Computed values

Crystal  Space group  Functional  Result
ScZrN2  R-3m  phonons alone in PBEsol, at 300 K  mean free path of electrons at 300 K 9.2 nm
Nb$_8$InSb  P4/mmm  DFT (r2SCAN)  volume 18.7 Å³/atom